Calculated properties

Q: What does the Wannier-Mott model (on r2SCAN's masses and permittivity) give for B20 RuSi (remark: by the Wannier-Mott model)?
A: The calculated binding energy of the exciton that the optical gap counts is 0.01 eV.

Task: estimate the the Wannier-Mott model (on r2SCAN's masses and permittivity) result for CdSiAsP in Cc, No. 9 (remark: by the Wannier-Mott model).
Answer: calculated binding energy of the exciton that the optical gap counts 0.02 eV

Q: What does the Wannier-Mott model (on r2SCAN's masses and permittivity) give for TlGaSe$_2$ in I4/mcm, No. 140 (remark: by the Wannier-Mott model)?
A: The calculated binding energy of the exciton that the optical gap counts is 0.04 eV.

Task: estimate the the Wannier-Mott model (on r2SCAN's masses and permittivity) result for InS in Pnnm, No. 58 (remark: by the Wannier-Mott model).
Answer: calculated binding energy of the exciton that the optical gap counts 0.06 eV

Q: What does the Wannier-Mott model (on r2SCAN's masses and permittivity) give for hexagonal InGaO$_3$ (remark: by the Wannier-Mott model)?
A: The calculated binding energy of the exciton that the optical gap counts is 0.18 eV.

Task: estimate the the Wannier-Mott model (on r2SCAN's masses and permittivity) result for ScInS$_3$ in I4$_1$/amd, No. 141 (remark: by the Wannier-Mott model).
Answer: calculated binding energy of the exciton that the optical gap counts 0.12 eV

Q: What does the Wannier-Mott model (on r2SCAN's masses and permittivity) give for BaHfN$_2$ in P4/nmm, No. 129 (remark: by the Wannier-Mott model)?
A: The calculated binding energy of the exciton that the optical gap counts is 0.06 eV.

Task: estimate the the Wannier-Mott model (on r2SCAN's masses and permittivity) result for Sc$_2$S$_3$ in Fddd, No. 70 (remark: by the Wannier-Mott model).
Answer: calculated binding energy of the exciton that the optical gap counts 0.06 eV